First-principles data

hybrid DFT (HSE06) run on Sc2HfIr2 [No. 164], (11-20) facet, 8.9 Å thin film finished: work function = 3.73 eV
DFT (r2SCAN) run on Sc2GeTe [No. 160], (11-20) facet, 7.9 Å thin film finished: calculated band gap = 0.00 eV
DFT (LDA) run on TiMo3Se4Te4 [No. 156], sulfur at the selenium position (site 2 of 4), 1/12 substitution (remark: doubtful: it includes the strain energy of another functional's geometry) finished: substitution energy = -0.48 eV
DFT (r2SCAN) run on Ir5Co7 [No. 25], neutral iridium vacancy (site 1 of 5), 48-atom supercell finished: density of states within about 0.4 eV of the Fermi level = 0.899 states/eV per atom, spin polarisation near the Fermi level = -38.18 %, net spin moment of the cell = 61.02 μB, largest spin moment on one atom = 2.063 μB
PET-OMat-S (machine-learned potential) run on Mg4IrPtSi2 [No. 187] (remark: without LO-TO splitting) finished: highest zone-center phonon = 344 cm⁻¹
hybrid DFT (HSE06) run on HfSi2C3 [No. 156], indium at the silicon position (site 3 of 4), 1/16 substitution finished: calculated widest gap near the Fermi level = 1.146 eV, calculated gap between filled and empty levels = 0.000 eV
PET-OMAD-S (machine-learned potential) run on Ti3Rh4Au [No. 166], neutral gold vacancy, 32-atom simulation cell, with respect to the elemental phases finished: formation energy = 1.66 eV
LDA+U run on Au2FeCoF12 [No. 2] finished: largest spin moment on one atom = 4.147 μB
DFT (r2SCAN) run on La5Sn2O12 [No. 12], neutral tin vacancy, 38-atom supercell finished: density of states within about 0.4 eV of the Fermi level = 0.854 states/eV per atom
vdW-DF-C09 run on tantalum(III) nitride (TaN) [No. 189] finished: density of states within about 0.4 eV of the Fermi level = 0.115 states/eV per atom
DFT (r2SCAN) run on ScHfRhCo [No. 216], (110) facet, 8.9 Å thin film finished: work function = 4.05 eV
DFT (r2SCAN) run on ZrFe2 [No. 141], biaxially strained by -1.5% in the (001) plane finished: density of states within about 0.4 eV of the Fermi level = 0.590 states/eV per atom, spin polarisation near the Fermi level = -8.06 %, largest spin moment on one atom = 2.194 μB; vs experiment: unstrained ZrFe2 (MgCu2 type, Fd-3m): ordered moment 1.56 μB (for Fe)
r2SCAN+SOC run on BaPdCuGa2 [No. 129], (110) facet, 10.9 Å thin film finished: work function = 3.18 eV
DFT (PBEsol) run on Ag4CuIn [P3m1], (11-20) surface, 8.8 Å film finished: work function = 4.20 eV
r2SCAN+D3(BJ)-ATM+SOC run on SrCu2Si2 [No. 139], (100) facet, 4.1 Å thin film finished: work function = 3.38 eV
optB86b-vdW run on ScBr2I [C2/m], Zr substituting for Sc, 1 in 8 finished: calculated widest gap near the Fermi level = 2.000 eV, calculated gap between filled and empty levels = 0.262 eV